Calculated properties

binary-encounter-Bethe (BEB) theory on Hartree-Fock orbitals with an ωB97M-V threshold run on gaseous SbOCl2, name: dichlorooxoantimony (remark: this method missed its lab check) finished: peak total electron-impact ionization cross section = 11.0 Å²
binary-encounter-Bethe (BEB) theory on Hartree-Fock orbitals with an ωB97M-V threshold run on gaseous SeMe(iPr), name: isopropyl(methyl)selenium (remark: this method missed its lab check) finished: peak total electron-impact ionization cross section = 15.5 Å²
binary-encounter-Bethe (BEB) theory on G0W0 levels//ωB97X-D3(BJ) run on gaseous PdCl, name: palladium monochloride (remark: not checked against measurements) finished: peak total electron-impact ionization cross section = 10.3 Å², electron energy at the peak of the ionization cross section = 74 eV
binary-encounter-Bethe (BEB) theory on Hartree-Fock orbitals with an ωB97M-V threshold run on gaseous Al(tBu)Cl2, name: (tert-butyl)dichloroaluminium (remark: this method missed its lab check) finished: peak total electron-impact ionization cross section = 19.1 Å²
binary-encounter-Bethe (BEB) theory on G0W0 levels//ωB97X-D3(BJ) run on gaseous CuS, name: copper monosulfide (remark: not checked against measurements) finished: peak total electron-impact ionization cross section = 7.54 Å², electron energy at the peak of the ionization cross section = 88 eV
binary-encounter-Bethe (BEB) theory on G0W0 levels//ωB97X-D3(BJ) run on gaseous AlF(NH2)2, name: diamidofluoroaluminium (remark: this method missed its lab check) finished: peak total electron-impact ionization cross section = 9.16 Å²
binary-encounter-Bethe (BEB) theory on G0W0 levels//ωB97X-D3(BJ) run on gaseous WCl5(thf), name: pentachloro(tetrahydrofuran)tungsten (remark: not checked against measurements) finished: peak total electron-impact ionization cross section = 35.2 Å², electron energy at the peak of the ionization cross section = 70 eV
binary-encounter-Bethe (BEB) theory on G0W0 levels//ωB97X-D3(BJ) run on gaseous GeF(OH)2, name: fluorodihydroxogermanium (remark: this method missed its lab check) finished: peak total electron-impact ionization cross section = 8.09 Å²